Simulation summary

r2SCAN+rVV10 shifted to the HSE06 gap run on Mg(H2PO4)2·2H2O (space group P2_1/c, No. 14) finished: index of refraction for 589 nm light polarized perpendicular to the bc-plane = 1.52, refractive index n along [010] at λ = 589 nm = 1.55, refractive index for 589 nm light polarised parallel to the c-axis = 1.56
r2SCAN+rVV10 shifted to the HSE06 gap run on C22H26N4O4 (space group P-1, No. 2) finished: index of refraction at 589 nm along a principal axis tilted 41° from b = 1.62, index of refraction at 25° to the a-axis for a wavelength of 589 nm = 1.71, 589 nm refractive index for polarization 41° off the c-axis = 1.81
r2SCAN shifted to the HSE06 gap with spin–orbit coupling run on RbTl3I4 (space group Cmmm) finished: refractive index n along [100] at λ = 589 nm = 2.44, refractive index n along [010] at λ = 589 nm = 2.44, refractive index for 589 nm light polarised parallel to the c-axis = 2.45
r2SCAN+rVV10 shifted to the HSE06 gap run on Rh2TeSeBr2 (space group Cm, No. 8) finished: refractive index (589 nm, nearly ⊥ bc plane) = 3.68, refractive index n along [010] at λ = 589 nm = 4.28, 589 nm refractive index for polarization 8° off the c-axis = 4.40
r2SCAN+rVV10 shifted to the HSE06 gap run on C6H13Cl2NO5 (space group P2_1, No. 4) finished: index of refraction at 589 nm for light polarized perpendicular to the ab-plane = 1.59, refractive index n along [010] at λ = 589 nm = 1.63, refractive index n along [100] at λ = 589 nm = 1.65
r2SCAN+rVV10 shifted to the HSE06 gap run on K2CuBr4 (space group P4/mmm, No. 123) finished: n_o(589 nm) = 2.55, refractive index for 589 nm light polarised parallel to the c-axis = 1.65
r2SCAN shifted to the HSE06 gap run on Li2AgPtCl8 (space group P-1, No. 2) finished: index of refraction at 589 nm along a principal axis tilted 49° from b = 0.00, index of refraction at 40° to the a-axis for a wavelength of 589 nm = 2.06, 589 nm refractive index for polarization 26° off the c-axis = 2.42
r2SCAN+U shifted to the HSE06 gap run on NaCeP4O12 (space group P2_1/c, No. 14) finished: refractive index n along [010] at λ = 589 nm = 1.55, refractive index n along [100] at λ = 589 nm = 1.56, index of refraction at 589 nm for light polarized perpendicular to the ab-plane = 1.58
r2SCAN+rVV10 shifted to the HSE06 gap run on ordered KNaSe0.5S0.5 (space group P4mm, No. 99) finished: n_o(589 nm) = 1.95, refractive index for 589 nm light polarised parallel to the c-axis = 1.99
r2SCAN+rVV10 shifted to the HSE06 gap run on C3H5N3O4S (space group P-1, No. 2) finished: index of refraction at 589 nm along a principal axis tilted 46° from b = 1.51, index of refraction at 589 nm along a principal axis tilted 52° from b = 1.71, index of refraction at 37° to the a-axis for a wavelength of 589 nm = 1.85
r2SCAN+rVV10 shifted to the HSE06 gap run on C11H10Cl4N2Pd (space group P-1, No. 2) finished: 589 nm refractive index for polarization 46° off the c-axis = 1.61, index of refraction at 589 nm along a principal axis tilted 24° from b = 2.03, index of refraction at 41° to the a-axis for a wavelength of 589 nm = 2.15
r2SCAN shifted to the HSE06 gap run on KNaC2 (space group Pnma) finished: refractive index n along [100] at λ = 589 nm = 1.62, refractive index n along [010] at λ = 589 nm = 1.86, refractive index for 589 nm light polarised parallel to the c-axis = 1.62
r2SCAN+rVV10 shifted to the HSE06 gap run on C12H4Br4O2 (space group P21/c) finished: 589 nm refractive index for polarization 26° off the c-axis = 0.33, refractive index n along [010] at λ = 589 nm = 0.14, index of refraction at 12° to the a-axis for a wavelength of 589 nm = 2.42
r2SCAN shifted to the HSE06 gap run on BaCu2Ge2O7 (space group Pnma, No. 62) finished: refractive index n along [100] at λ = 589 nm = 1.78, refractive index n along [010] at λ = 589 nm = 1.84, refractive index for 589 nm light polarised parallel to the c-axis = 1.98
r2SCAN shifted to the HSE06 gap run on LaSF (lanthanum sulfofluoride) (space group P6_3/mmc, No. 194) finished: n_o(589 nm) = 2.33, refractive index for 589 nm light polarised parallel to the c-axis = 2.39 [observed: LaSF (P4/nmm): refractive index = 2.06 (at 589 nm, middle principal value)]
r2SCAN+rVV10 shifted to the HSE06 gap run on Cs2NdTmSe4 (space group P2/m, No. 10) finished: index of refraction at 589 nm for light polarized perpendicular to the ab-plane = 2.37, refractive index n along [010] at λ = 589 nm = 2.48, refractive index n along [100] at λ = 589 nm = 2.49